With r²SCAN+U, we obtain for Co2V2O7 (Fdd2) a calculated band gap of 2.3 eV.
Calculations on α-KNO3 (Pnma) with HSE yield a calculated band gap of 5.0 eV.
Calculations on rhombohedral aluminum chromium oxide (AlCr7O12) (R-3, rhombohedral) with r²SCAN+U yield a calculated band gap of 3.1 eV.
Calculations on monoclinic BaS3O9 (P2/c, monoclinic) with GW (G0W0@r²SCAN) yield a calculated band gap of 7.1 eV.